First-principles data

| compound | space group | system | theory | remark | result |
|---|---|---|---|---|---|
| CoPt2Sn | P4/mmm | - | r2SCAN | not the ground state | lowest optical phonon at the zone centre (negative if imaginary) 47.77 cm⁻¹ |
| CuYGe | P63mc | - | r2SCAN | doubtful | lowest optical phonon at the zone centre (negative if imaginary) 27.67 cm⁻¹ |
| Ta5Ni | C2/m | - | PBEsol | - | lowest optical phonon at the zone centre (negative if imaginary) 101.4 cm⁻¹ |
| AuCuInGaTe4 | I-4 | - | PBEsol | - | lowest optical phonon at the zone centre (negative if imaginary) 33.91 cm⁻¹ |
| Pb2IrO3 | Immm | - | PBEsol | - | lowest optical phonon at the zone centre (negative if imaginary) -105.6 cm⁻¹ |
| BeZnSe2 | P3m1 | -1.5% uniaxial strain along [0001] | PBEsol | - | lowest optical phonon at the zone centre (negative if imaginary) 70.57 cm⁻¹; mean lattice thermal conductivity at 300 K 23.47 W/(m K); lattice thermal conductivity across the c axis at 300 K 25.73 W/(m K); lattice thermal conductivity along the c axis at 300 K 18.94 W/(m K); mean lattice thermal conductivity at 300 K with a single isotope of each element 25.90 W/(m K) |
| L10 NiFe | P4/mmm | - | r2SCAN | - | lowest optical phonon at the zone centre (negative if imaginary) 212.8 cm⁻¹ |
| Ti5Pd3 | P4/mmm | - | PBEsol | - | lowest optical phonon at the zone centre (negative if imaginary) 67.66 cm⁻¹ |